Simulation summary

## Ba2Zr7O16 in R-3
DFT (r2SCAN) results
calculated band-gap energy: 4.35 eV